DFT results

We ran r²SCAN+rVV10 on monoclinic Cl₆Cs₃NaRb₂ (C2/m) and found that its Na–Cl nearest-neighbor distance is 2.95 Å, its Rb–Cl nearest-neighbor distance is 3.24 Å and its Cs–Cl nearest-neighbor distance is 3.37 Å.
We ran r2SCAN on hexagonal NiP₂Ti₆ (P-62m) and found that its absorptive part of the interband relative permittivity at 0.5 eV is 57, its absorptive part of the interband relative permittivity at 0.75 eV is 35, its absorptive part of the interband relative permittivity at 1 eV is 36, its absorptive part of the interband relative permittivity at 1.25 eV is 38, its absorptive part of the interband relative permittivity at 1.5 eV is 33 and its absorptive part of the interband relative permittivity at 2 eV is 23.
When trigonal NiO₈PdV₂ (P-3m1) is calculated with r²SCAN+U, the V quadrupolar coupling magnitude is 2.86 MHz and the highest pure quadrupole resonance frequency of vanadium is 0.614 MHz.
When orthorhombic AlLa₂Se (Cmcm) is calculated with r²SCAN+rVV10, the per-atom electron population of the occupied La(5d) states is 2.1, the band center ε_5d − EF of occupied La states is -2.04 eV, the per-atom electron population of the occupied La(4f) states is 0.1, the band center ε_4f − EF of occupied La states is -1.88 eV, the per-atom electron population of the occupied Al(3p) states is 2.3 and the band center ε_3p − EF of occupied Al states is -1.33 eV.